Task: estimate the r²SCAN result for an In atom (neighbours O at 2.07, 2.08, 2.11, 2.12 and 2.22 Å; nearest metal Zn at 3.12 Å; 2.6 Å from the defect) at interstitial H (charge 0; as H on metal; nearest metals In at 2.3 Å, In at 2.5 Å, In at 2.6 Å, Ga at 2.7 Å and In at 2.8 Å) in amorphous InGaZnO4 of low density (4.75 g/cm³) (remark: a learned potential made the glass; the structure isn't a minimum in HSE06; this method's Ga and In couplings were 30 to 70% too small in two measured radicals; the isotropic part lacks core polarization; this form is never the stable one in HSE06).
Answer: isotropic ¹¹⁵In HFCC -109 MHz, ¹¹⁵In HFCC (smallest-magnitude principal component) -106 MHz, A$_{mid}$(¹¹⁵In) (hyperfine principal value of intermediate magnitude) -108 MHz and ¹¹⁵In A-tensor principal value (largest by absolute value) -113 MHz